compound  symmetry  system  functional  remark  result
Si–N bond cleavage in Si(OH)3-NHSi(CH3)3 (a cluster model of SiCN) by F⁻ in aqueous solution  -  3 further explicit waters, etchant at 1 mol/L, associative path  ωB97M-V/C-PCM//B3LYP-D4  this method missed its lab check  Gibbs free energy of the reactant complex relative to the separated reactants at 25 °C 14.3 kJ/mol; free energy of intermediate 1 (adduct) at 25 °C with respect to the separated reactants 37.8 kJ/mol; free energy of the hydrogen-transfer transition state TS2 with respect to the isolated reactants at 25 °C 67.1 kJ/mol; Gibbs free energy of the second intermediate (adduct) relative to the separated reactants at 25 °C 57.5 kJ/mol; ΔG(TS3, H transfer) vs. separated reactants at 25 °C 59.9 kJ/mol; ΔG(separated reactants → adduct IM3) at 25 °C 47.6 kJ/mol
OH-terminated amorphous SiO2 (4.1 OH nm⁻²)  -  reaction O-H* + HfCp(NMe2)3 → O-Hf(C5H5)(NMe2)2* + HNMe2 (HfCp(NMe2)3 = (cyclopentadienyl)tris(dimethylamido)hafnium) at a full inhibitor layer of butyltrihydroxysilane (bound by Si(nBu)(OH)3 + H* → SiC4H11O2* + H2O; 2.8 per nm²), less one molecule per cell,, 1.45 nm² cell  r2SCAN+rVV10  one patch of a glass that a learned potential made; the slab has a lower form  H–N distance of the forming or breaking bond in the activated complex 1.04 Å; Hf–O distance of the forming or breaking bond in the activated complex 2.89 Å; O–H distance of the forming or breaking bond in the activated complex 1.79 Å; Hf–N distance of the forming or breaking bond in the activated complex 2.31 Å
Mn at the Σ7 (321)[-111] symmetric tilt grain boundary in fcc Ir  -  substituting for Ir 2.5 Å from the boundary plane, one solute atom per 0.83 nm²  DFT (r2SCAN)  this method missed its lab check  segregation energy relative to a substitutional site in bulk Ir (negative = favorable segregation) 0.04 eV
TiN(111), with a full layer of NH in the places of the next N  -  band of the bend of NH bonded to three Ti (the highest in wavenumber of 3 such; 3 modes per cell), 0.9 nm² cell  DFT (PBEsol)  such values missed their lab check in r2SCAN+rVV10; an idealized termination  intensity-weighted mean harmonic frequency 664 cm⁻¹
bare Mo(110) substrate  -  ordered monolayer of the phosphonic acid C12H24F3O3P (R-PO(OH)2 → RPO3H* + ½ H2, R = 12,12,12-trifluorododecyl), 3.58 molecules per nm², 1 per cell  rev-vdW-DF2  -  number of gauche defects in the chains 0 per cell; mean number of adsorbate–substrate bonds 3 per molecule; mean bond length between adsorbate O and surface Mo 2.24 Å
clean Ge(100)-p(2×2) surface with asymmetric dimers  -  Si atom (in C3H9Si; bonded to 3 C, and to Ge of the surface) of the adsorbed product of the step SiMe3(NMe2) → SiMe3* + NMe2*, coverage 0.78 per nm²  PBEsol ΔSCF on r2SCAN+rVV10 geometries  not checked against measurements; the product may have lower forms  ΔBE(Si 2p3/2) vs. Si bonded to N and 3 C in Me3SiNMe2(g) -1.14 eV
S guest atoms at the symmetric (11-21)[1-100] tilt boundary of hcp Ru  -  substituting for Ru, 2.39 solute atoms per nm²  PBEsol + Landauer transport  the same calculation in r2SCAN missed its lab check on pure metals' clean boundaries; may not be converged  excess specific resistance relative to the clean boundary 0.233 fΩ m²; area-specific resistance 0.630 fΩ m²; R̄ 49.6 %; area-normalized Landauer conductance 0.7867 ×10¹⁵ S/m²
bixbyite In2O3  -  migration of the Fe interstitial, path: the lowest for long-range travel, charge +3  DFT (r2SCAN)  a rival form or path lies close; the supercell may bias an open shell's anisotropy; it may have changed its form; not checked against measurements  lowest migration barrier over all orientations under -2% biaxial strain in the (001) plane 1.062 eV; lowest migration barrier over all orientations under +2% biaxial strain in the (001) plane 0.745 eV
bare Cu(100) substrate  -  ordered monolayer of the thiol C10H5F17S (R-SH → RS* + ½ H2, R = 1H,1H,2H,2H-perfluorodecyl), 2.25 molecules per nm², 1 per cell  rev-vdW-DF2  this kind of calculation missed its lab check; without the metal adatoms that real thiolates bind; such tilts were far too large  off-normal tilt of the molecular chains 60 deg
tetragonal (P42/nmc) Hf0.5Zr0.5O2 with Mg on 3.12% of the cation sites and compensating vacancies on 1.56% of the O sites  -  clamped to the polar phase's (001) plane at -2% biaxial strain, in its own lowest orientation, one quasi-random Zr16Hf15MgO63 cell  DFT (PBEsol)  not checked against measurements  ⟨ε_∞⟩ 5.31
amorphous In-Ga-Zn-O (In:Ga:Zn = 2:2:1)  -  Ga atom (bonded to 4 O; to 5 O without the defect; 3.70 Å from the defect) at interstitial H (charge -1; as H on metal; nearest metals Ga at 1.8 Å, Zn at 1.9 Å, In at 2.0 Å, Ga at 3.3 Å and Zn at 3.7 Å)  DFT (r2SCAN)  not checked against measurements; a learned potential made the glass; usually not the lowest form at this charge; without the cell's charged background, about 0.2 eV higher per unit of positive charge; with the core hole its sign may differ  initial-state chemical shift of the Ga 1s binding energy from its mean in the defect-free film -0.25 eV; Ga 1s binding energy shift in the initial-state approximation, relative to the same atom without the defect -0.19 eV
aqueous cleavage of the Si-N bond of Si(NHSiH3)3-NH2 (a cluster model of silicon nitride) by water (helped by NH4⁺)  -  3 further explicit waters, etchant at 1 mol/L, associative path  ωB97M-V/C-PCM//B3LYP-D4  this method missed its lab check; the change with temperature is unreliable; the vibrations don't confirm a saddle; ωB97M-V's Si-N barriers are far below those from measured etch rates  log10 of the Eyring rate constant per bond (s⁻¹) at 80 °C and 1 M etchant 1.8
gaseous Zr(NMe2)(OH)3  -  name: (dimethylamido)trihydroxozirconium  ωB97M-V without VV10//ωB97X-D3(BJ)  not checked against measurements  orientationally averaged static electronic polarizability 13.3 Å^3
m-ZrO2  -  substitutional C impurity at the O site complexed with a substitutional C impurity at the O site, charge -2, on the O site with 4 Zr at 2.15 to 2.27 Å and the O site with 3 Zr at 2.05 to 2.16 Å, atom: C with 1 C at 1.52 Å and 4 Zr at 2.14 to 2.73 Å, part of the defect  DFT (r2SCAN)  -  ground-state Bader charge of C -1.30 e
the gas-phase dissociation Ti(GeH3)Cl3⁺ (rearranged) → Ti(GeH3)Cl2 + Cl⁺  -  -  ωB97M-V//ωB97X-D3(BJ)  not checked against measurements  ΔE_diss(0 K) 9.16 eV
tetragonal (P4mm) PbZr0.5Ti0.5O3(001) sandwiched between short-circuited Ag(001) electrodes  -  17 cation planes thick, ending in PbO, ordered alloy, fcc Ag strained to fit the film, single domain  PBEsol with a finer k-mesh on r2SCAN+rVV10 geometries  the same calculation in r2SCAN+rVV10 missed its lab check; an interface reacted; includes any change in the interface's bonding  Φ_n(P away from electrode) − Φ_n(P toward electrode) 0.36 eV
isolated neutral Ca–Os atom pair  -  lowest electronic state found, head-on collision, by centre-of-mass energy  scalar-relativistic Hartree-Fock  not checked against measurements; lacks spin-orbit coupling, which matters here  turning-point distance for a collision energy of 3 eV 2.041 Å; turning-point distance for a collision energy of 10 eV 1.636 Å; turning-point distance for a collision energy of 30 eV 1.358 Å; turning-point distance for a collision energy of 100 eV 1.080 Å
Co  Fm-3m, #225  Cr at a substitutional site  DFT (PBEsol)  -  solute local moment -1.8 μ_B; ΔM_tot (defective minus pristine cell) -6.5 μ_B
underdense amorphous InGaZnO4 of density 5.53 g/cm³  -  O atom (bonded to 1 In, 1 Ga and 1 Zn at 1.82 to 2.09 Å), defect-free, quenched sample 3  LAK on r2SCAN geometries  such values missed their lab check; a learned potential made the glass  ¹⁷O quadrupole coupling C_Q (eQV_zz/h) 4.49 MHz
monoclinic HfO2  P2_1/c, #14  substitutional P impurity at the O site, on the O site with 3 Hf neighbours at a mean 2.08 Å, net spin 1 μB at charge +2 and 0 μB at charge +1, in a metastable form at charge +1  hybrid DFT (HSE06)  it has rearranged away from the named sites; one charge is never the lowest (negative U); such values missed their lab check  energy released on relaxing charge state +2 from the equilibrium geometry of charge state +1 to its own 0.97 eV; Huang–Rhys factor in charge state +2, starting from the geometry of charge state +1 25; effective mode energy in charge state +2, one-dimensional +2/+1 configuration coordinate 33 meV; energy released on relaxing charge state +1 from the equilibrium geometry of charge state +2 to its own 0.98 eV; Huang–Rhys factor in charge state +1, starting from the geometry of charge state +2 25; effective mode energy in charge state +1, one-dimensional +2/+1 configuration coordinate 33 meV
hexagonal MoTe2  -  substitutional In impurity at the Mo site, in the growth that favours it most, with chemical potentials relative to the elements of -1.02 eV for In and -0.88 eV for Mo  r2SCAN+rVV10 with HSE06 band edges  not converged with the cell's size; not checked against measurements  E_form at the VBM (q = +1) 2.81 eV
the gas-phase ligand exchange Mo(CH2CHCH2)Cp(CO)2 + AlCl3 → Mo(CH2CHCH2)Cl(CO)2 + AlCpCl2  -  -  PW6B95-D3(BJ)//ωB97X-D3(BJ)  not checked against measurements  ΔH_TS (298 K, singlet, step 1 of 2, vs. separated reactants) 22.7 kJ/mol
CH3 adsorbed on Al-terminated θ-CuAl2(001) precovered with 2.2 acac per nm²  -  1.83 nm² cell, acac: acetylacetonate  r2SCAN+rVV10//rev-vdW-DF2  the same calculation in rev-vdW-DF2 missed its lab check on clean surfaces; the surface itself rearranges; the layer rearranges into a higher form than its reference, and a lower one may exist; the layer has a lower arrangement that the search missed; the clean surface's cell may differ in width  ΔE_ads relative to the clean surface (positive = weaker adsorption) -0.04 eV
aqueous oxidation of the Ge-Ge bond of GeH2(GeH3)-GeH3 (a cluster model of germanium) by H2O2 with H3O⁺  -  3 further explicit waters, etchant at 1 mol/L, its parts already together, one-step oxidation  r2SCAN-D4/SMD//B3LYP-D4  this method missed its lab check; the change with temperature is unreliable; ωB97M-V's barriers for Ge and SiGe are far above those from measured etch rates  log10 k (Eyring, per bond, k in s⁻¹, 80 °C, 1 M preassociated etchant) -2.0
organosilicate glass (SiCOH) with two methyl groups to three Si (modelled as Si27C18O45H54)  -  reaction Si-O + H2O → Si-OH + H-O of one molecule with one Si-O bond, at one 1.64 Å bond picked for a low product, with the attacked Si bonded to 3 O and 1 C, and the leaving O to 2 Si at an angle of 140° to the bond  r2SCAN+rVV10  barely checked against measurements; the glass is a bond-switching model; probably about 0.2 eV too low, to judge by coupled cluster on molecules  relative TS energy ΔE_TS (w.r.t. the gas-phase reactant and guest-free glass) 1.28 eV; barrier height from the molecule's lowest-energy configuration adjacent to the bond 1.68 eV
gas-phase dissociative ionization e⁻ + As(NMe2) → As⁺ + NMe2 + 2 e⁻  -  -  ωB97M-V//ωB97X-D3(BJ)  not checked against measurements; a ground state's spin is unsure; an atom's spin-orbit lowering may be too small  reaction threshold energy from thermochemistry at 0 K 11.81 eV
gaseous W(NtBu)2(NMe2)2  -  name: bis(tert-butylimido)bis(dimethylamido)tungsten (BTBMW)  ωB97X-D3(BJ)  -  stockholder (Hirshfeld) charge on W 0.65 e; Hirshfeld charge on each tert-butylimido ligand -0.23 e; Hirshfeld group charge per coordinated dimethylamide -0.10 e
entrance-channel complex of the protolysis MoCl4(g) + (CH3)2NNH2(g) → Mo(CH3N(CH3)NH)Cl3(g) + HCl(g)  -  triplet  r2SCAN-D4//ωB97X-D3(BJ)  not checked against measurements  298 K enthalpy referenced to the isolated reactants -108.3 kJ/mol
amorphous In-Ga-Zn-O (In:Ga:Zn = 1:1:2)  -  In atom (bonded to 6 O; 3.62 Å from the defect) at an O vacancy (charge 0; the missing O was bonded to 1 Ga and 3 Zn; nearest metals Ga at 1.4 Å, Zn at 1.7 Å, Zn at 2.0 Å, Zn at 2.2 Å and In at 2.9 Å)  LAK on r2SCAN geometries  such values missed their lab check, which had only other elements; a learned potential made the glass  indium-115 quadrupolar coupling C_Q 321 MHz
Ru in place of one N atom in the top plane of the N-terminated ε-TaN(10-11) surface  -  -  BEEF-vdW on rescaled rev-vdW-DF2 geometries  the same calculation in rev-vdW-DF2 missed its lab check on pure metals  substitution energy (Ru taken from solid Ru, N returned to gaseous NH3 minus 3/2 H2) 1.99 eV; segregation energy E_seg with respect to the same type of site at a depth of 4.8 Å (negative if this site is favoured) -4.57 eV
isolated Mg adatom on the bare MgO(100) surface  -  -  r2SCAN+rVV10  -  nearest-neighbor O distance at the saddle point of the minimum-barrier hop 3.36 Å; vertical distance above the clean surface's outermost atom at the saddle of the minimum-barrier hop 3.03 Å; atoms-in-molecules (AIM) charge at the saddle point of the minimum-barrier hop 0.06 e; adatom local spin magnetic moment, magnitude, by Hirshfeld analysis at the saddle of the minimum-barrier hop 0.00 μ_B
RuAl  Pm-3m  free-standing 0.44 nm diameter [111] nanowire, 6 atoms per repeat, as Al3Ru3, 300 K, current along the wire  PBEsol on rescaled r2SCAN geometries  not checked against measurements  ballistic conductance G with a rigid -0.2 eV shift of the Fermi level 3.54 G₀; ballistic conductance G with a rigid -0.1 eV shift of the Fermi level 2.62 G₀; ballistic conductance G with a rigid +0.1 eV shift of the Fermi level 1.93 G₀; ballistic conductance G with a rigid +0.2 eV shift of the Fermi level 2.13 G₀